{"compound": "MgSrO₂", "space_group": "#129", "method": "hybrid DFT (HSE06)", "volume [Å³/atom]": 13.7}